{"formula": "monoclinic ordered Sn0.25Ge0.5Si0.25O2", "sg": "P2/m", "xc": "vdW-DF3-opt1", "remark": "doubtful: the cell and its end members may not have kept one structure", "energy of mixing ΔE_mix (reference states: Ge3SiO8 and Sn3SiO8, both in space group P2/m) [meV/atom]": 32.72}